At the PET-OMat-S+D3(BJ) (machine-learned potential) level, SnGe₂N₄ (P2₁/m) shows a formation energy per atom of -0.05 eV atom⁻¹. At the PBEsol level, BaSrS3 (I41md) shows an atomic volume of 26.3 Å^3/atom. According to HSE06@PBE, the (110) surface of ZrSSe (Imma) (5.3 Å film) has an ionization energy of 6.29 eV. According to WC, neutral V_{Pd} in RuPdSi₄ (R3̄m) (24-atom simulation cell) has a density of states within about 0.4 eV of the Fermi energy of 0.370 states/eV per atom. At the PBEsol level, the (110) face of zinc blende HgSe (6.6 Å thick) (remark: doubtful: it includes the strain energy of another functional's geometry) shows an E_surf of 0.22 J m-2. According to LAK, WMoO₆ (Cmm2) (remark: doubtful: it includes the strain energy of another functional's geometry) has a formation energy per atom of -2.28 eV atom⁻¹. At the PBE level, Sc₃AlGaN₅ (Cmcm) shows a formation energy per atom of -1.27 eV atom⁻¹. According to r²SCAN, a neutral O vacancy in LiNbO2 (P63/mmc) (32-atom cell, from the pure elements) has a formation enthalpy of 6.04 eV.